DFT results

| compound | space group | system | method | remark | result | observed |
|---|---|---|---|---|---|---|
| BiIn27P26 | No. 216 | - | r2SCAN+rVV10 | - | crystallographic density Dx 4.89 g/cc; decomposition energy ΔEd (compound minus competing phases) 12 meV atom⁻¹; atomization energy per atom 3.41 eV atom⁻¹ | - |
| CdSb4Si2Zn | No. 82 | - | r2SCAN | - | crystallographic density Dx 5.18 g/cc; decomposition energy ΔEd (compound minus competing phases) 62 meV atom⁻¹; atomization energy per atom 2.75 eV atom⁻¹ | - |
| Ce3GeO8 | No. 121 | - | r2SCAN | - | magnetization M 0.00 Bohr magnetons per atom | - |
| BiRhSe | P213 | (110) surface | r2SCAN | - | surface formation energy 1.05 J m⁻² | - |
| Ga3Ho | No. 194 | - | r2SCAN+rVV10 | - | E_form -0.59 eV atom⁻¹ | - |
| stannite-type CuGaSe4Zn2 (101) surface | - | - | r2SCAN | - | surface formation energy 0.52 J m⁻² | - |
| Cu3PS2Se2 | No. 31 | - | r2SCAN | - | magnetization M 0.00 Bohr magnetons per atom | - |
| GaYZr | No. 139 | - | PBEsol | - | E_form -0.49 eV atom⁻¹ | - |
| C2K2O4 | No. 55 | - | r2SCAN | - | modulus of rigidity (G) 12 GPa; tensile modulus 32 GPa | - |
| BaHo2O4 | Pnma | - | HSE06 with spin-orbit coupling where it matters, at 300 K | without spin-orbit coupling | m*_DOS,e (HSE06) 0.67 m_0 | - |
| 6H-BaRuO3 | P63/mmc | (10-10) surface | r2SCAN | - | r²SCAN ΔE_ads(H) -1.024 eV; r²SCAN adsorption energy of CO -2.02 eV; r2SCAN adsorption energy of H relative to that of CO 1.00 eV | - |
| X2 phase O5SiY2 | - | neutral O vacancy (V_O) | r2SCAN | - | M_tot(with vacancy) − M_tot(pristine) 0.00 Bohr magnetons | - |
| O5Ra2W | No. 62 | - | r2SCAN+rVV10 | - | bulk modulus 91 GPa | - |
| BaCdSn3 (100) surface | No. 107 | - | RPBE | - | DFT-RPBE adsorption energy E_ads of H 0.29 eV; *OH adsorption energy ΔE from RPBE -0.24 eV; RPBE adsorption energy of H relative to that of OH 0.54 eV | - |
| OsReTi2 (221) surface | No. 225 | - | r2SCAN+rVV10 | - | surface formation energy 3.70 J m⁻² | - |
| Ta5B2P | I4/mcm | - | r2SCAN | - | E_form -0.82 eV atom⁻¹ | - |
| BiLa3Se6 | No. 58 | - | r2SCAN+rVV10 | - | magnetization M 0.00 Bohr magnetons per atom | - |
| monoclinic O4WZn | - | - | HSEsol | - | theoretical direct gap Eg^dir 4.52 eV; theoretical band gap with SOC 4.47 eV; crystallographic density Dx 8.08 g/cc; decomposition energy ΔEd (compound minus competing phases) -46 meV atom⁻¹ | density = 7.872 g/cm³ (wolframite, 298 K, X-ray diffraction) |
| Cu48IrSn15 | No. 42 | - | r2SCAN | - | bulk modulus 125 GPa | - |
| MgN2Ti | No. 166 | - | PBEsol | - | modulus of rigidity (G) 164 GPa; tensile modulus 392 GPa | - |
| Br2C3Ca3 | No. 63 | - | HSE06 | - | theoretical bandgap 1.97 eV | - |
| Nb5W4 (109) surface | No. 139 | - | r2SCAN | - | surface formation energy 2.80 J m⁻² | - |
| AlSb3Ti2 | No. 115 | - | r2SCAN | - | bulk modulus 98 GPa | - |
| CsCl-type OsZr | - | elements: metals | r2SCAN | - | minimum site-exchange energy of two unlike atoms 4.44 eV | - |